Computed values

At the MACE-MPA-0 (machine-learned potential) level, substitutional manganese on the tin site (MnSn) in stannite CCdTS in I4̄2m (1 in 4) shows a substitution energy E_sub of -0.1 eV.

At the r2SCAN+D3(BJ) level, the (100) face of Zr₄N₃ in I4/mmm (9.1 Å film) shows a surface formation energy of 1.9 J/m².

According to HSE06, Cu₂HgSiSTe₃ in Cm has a calculated largest energy gap near the Fermi level of 0.896 eV and a calculated energy of the lowest unoccupied state relative to the highest occupied state of 0.896 eV.

At the HSE06 level, the (010) face of ZnTe (zinc telluride) in Pmmn (13.2 Å film) shows an EA of 3.2 eV. Experiment gives ZnTe (F-43m) an electron affinity of 3.5 eV (300 K).